Computed values

According to r2SCAN on HSE06 geometries, the N-Sc pair (NO–ScHf) in monoclinic HfO2 (space group P2_1/c, No. 14) (charge +1, spin 1/2, on the O site with 3 Hf at a mean 2.08 Å, about C1 symmetry, nucleus: Hf with 6 O at 2.05 to 2.24 Å and 1 N at 2.22 Å, 2.22 Å from the atom with the most spin) (remark: the isotropic part lacks core polarization) has an isotropic ¹⁷⁷Hf hyperfine coupling a of -21.4 MHz and an axial ¹⁷⁷Hf hyperfine coupling b (A∥ = a + 2b) of -1.01 MHz.